Calculated properties

crystal	system	theory	Q_Bader(B), q = -2 [e]
rhombohedral MoS2	B interstitial defect	r2SCAN+rVV10	0.29